DFT results

We ran r²SCAN+rVV10 on C22H18CuEr2N2O18 (P-1) and found that its layer net moment without 4f moments is 1.00 μB per formula unit, its monolayer thickness excluding van der Waals radii is 8.17 Å, its interlayer d-spacing of the bulk is 7.17 Å and its minimum interlayer atom–atom distance is 2.16 Å.